Calculated properties

an uncharged 180° domain wall in an SnS-type monolayer of GeSe, started between two rows, two walls per 6 cells
functional: r2SCAN+rVV10
remark: not checked against measurements; the wall may be at a saddle, and functionals differ widely
wall line energy γDW (negative values indicate a preference for stripes): 163.11 meV/Å
ratio of the peak polar displacement between domain walls to that of the monodomain layer: 1.01

uncharged 180° domain wall in an NbOI2-type monolayer of NbOCl2, at +2% strain along the metal-oxygen chain axis with the other axis held, started between two pairs of chains, two walls per 2 cells
functional: LDA
remark: not checked against measurements; the wall may be at a saddle, and functionals differ widely
wall line energy γDW (negative values indicate a preference for stripes): 0.49 meV/Å
ratio of the peak polar displacement between domain walls to that of the monodomain layer: 0.99

uncharged 180° domain wall in a CuInP2S6-type monolayer of CuInP2S6, started between two rows of mobile ions, two walls per 2 cells
functional: LDA
remark: not checked against measurements; the wall may be at a saddle, and functionals differ widely
wall line energy γDW (negative values indicate a preference for stripes): -0.80 meV/Å
ratio of the peak polar displacement between domain walls to that of the monodomain layer: 1.01

uncharged 180° domain wall in an NbOI2-type monolayer of NbOBr2, at +4% strain along the metal-oxygen chain axis with the other axis held, started between two pairs of chains, two walls per 4 cells
functional: PBEsol
remark: not checked against measurements; the wall may be at a saddle, and functionals differ widely
wall line energy γDW (negative values indicate a preference for stripes): 1.15 meV/Å
wall width (from the steepest gradient between rows): 4.0 Å
ratio of the peak polar displacement between domain walls to that of the monodomain layer: 1

uncharged 180° domain wall in an SnS-type monolayer of SnSe, at +2% strain along the armchair axis with the other axis held, started between two rows, two walls per 6 cells
functional: r2SCAN+rVV10
remark: not checked against measurements; the wall may be at a saddle, and functionals differ widely
wall line energy γDW (negative values indicate a preference for stripes): 60.36 meV/Å
ratio of the peak polar displacement between domain walls to that of the monodomain layer: 0.94

uncharged 180° domain wall in an NbOI2-type monolayer of NbOI2, at +4% strain along the metal-oxygen chain axis with the other axis held, started between two pairs of chains, two walls per 4 cells
functional: PBEsol
remark: not checked against measurements; the wall may be at a saddle, and functionals differ widely
wall line energy γDW (negative values indicate a preference for stripes): 0.61 meV/Å
wall width (from the steepest gradient between rows): 4.4 Å
ratio of the peak polar displacement between domain walls to that of the monodomain layer: 1